Calculated properties

monoclinic Cr4OF11 (C2, no. 5)
functional: r²SCAN+U
dNN(Cr–O): 1.78 Å
dNN(Cr–F): 1.90 Å

orthorhombic Al5Au3Y2 (Cmc21, no. 36)
functional: r²SCAN
dNN(Au–Al): 2.55 Å
dNN(Y–Au): 2.90 Å
dNN(Y–Al): 3.04 Å

SrLaSn6 (R-3m)
functional: r²SCAN
nearest-neighbour Sn–Sn distance: 3.05 Å
dNN(La–Sn): 3.44 Å
dNN(Sr–Sn): 3.45 Å

rhombohedral Zn15Ag2Mg2 (R-3m, no. 166)
functional: r²SCAN
nearest-neighbour Zn–Zn distance: 2.52 Å
dNN(Ag–Zn): 2.67 Å
dNN(Mg–Ag): 3.01 Å

Cs2LiInBr6 (R-3m)
functional: r²SCAN+rVV10
dNN(In–Br): 2.68 Å
dNN(Li–Br): 2.72 Å
dNN(Cs–Br): 3.81 Å

orthorhombic Au3Ag5 (Cmmm, no. 65)
functional: r²SCAN
nearest-neighbour Ag–Ag distance: 2.90 Å
dNN(Ag–Au): 2.90 Å
nearest-neighbour Au–Au distance: 2.90 Å

RbRa4O5 (C2/m)
functional: r²SCAN
dNN(Ra–O): 2.67 Å
dNN(Rb–O): 2.91 Å

hexagonal Sn2CrTi6 (P-62m, no. 189)
functional: r²SCAN
dNN(Ti–Cr): 2.51 Å
dNN(Ti–Sn): 2.91 Å

NiTeSe (Cm)
functional: r²SCAN+rVV10
dNN(Ni–Se): 2.41 Å
dNN(Ni–Te): 2.52 Å

Na2NbO3F (P4/nmm)
functional: r²SCAN
dNN(Nb–O): 1.82 Å
dNN(Nb–F): 2.18 Å
dNN(Na–F): 2.19 Å
dNN(Na–O): 2.26 Å

tetragonal BeRh5Sc2B2 (P4/mbm, no. 127)
functional: r²SCAN
dNN(Rh–B): 2.17 Å
dNN(Rh–Be): 2.51 Å
dNN(Sc–B): 2.55 Å

monoclinic Au5Ca12N2 (C2/m, no. 12)
functional: r²SCAN
dNN(Ca–N): 2.42 Å
dNN(Ca–Au): 2.95 Å

tetragonal InAu4Ca2Ge3 (P-4m2, no. 115)
functional: r²SCAN
dNN(Au–Ge): 2.47 Å
dNN(Au–In): 2.74 Å
dNN(Ca–Ge): 3.28 Å

orthorhombic ZrMnZnS4 (Imma, no. 74)
functional: r²SCAN
dNN(Zn–S): 2.31 Å
dNN(Mn–S): 2.53 Å
dNN(Zr–S): 2.56 Å

rhombohedral IrY6O12 (R-3, no. 148)
functional: r²SCAN
dNN(Ir–O): 1.95 Å
dNN(Y–O): 2.19 Å

monoclinic C23H28N2O5 (C2, no. 5)
functional: r²SCAN+rVV10
dNN(H–N): 1.02 Å
dNN(C–H): 1.08 Å
dNN(C–O): 1.21 Å
nearest-neighbour C–C distance: 1.39 Å

tetragonal Au2IrSc3 (P4/mmm, no. 123)
functional: r²SCAN
dNN(Sc–Ir): 2.81 Å
dNN(Sc–Au): 2.91 Å

orthorhombic Co6MgAs2P2 (Amm2, no. 38)
functional: r²SCAN
dNN(Co–P): 2.19 Å
dNN(Co–As): 2.27 Å
dNN(Mg–P): 2.65 Å

tetragonal Ru2Y5Sb (I4/mcm, no. 140)
functional: r²SCAN
dNN(Y–Ru): 2.88 Å
dNN(Y–Sb): 3.30 Å

BaCa2CdBr8 (P2/m)
functional: r²SCAN+rVV10
dNN(Cd–Br): 2.76 Å
dNN(Ca–Br): 2.89 Å
dNN(Ba–Br): 3.16 Å

cubic AlZnAuCu (F-43m, no. 216)
functional: r²SCAN
dNN(Au–Zn): 2.65 Å
dNN(Cu–Al): 2.65 Å
dNN(Cu–Zn): 2.65 Å

orthorhombic In4Au4Ca3 (Immm, no. 71)
functional: r²SCAN
dNN(Au–In): 2.75 Å
dNN(Ca–Au): 3.22 Å

FrFeVF6 (Imma)
functional: r²SCAN+U
dNN(V–F): 1.92 Å
dNN(Fe–F): 2.00 Å
dNN(Fr–F): 3.21 Å

tetragonal Al3Pd2Ti (P4/mmm, no. 123)
functional: r²SCAN
dNN(Pd–Al): 2.62 Å
dNN(Ti–Al): 2.81 Å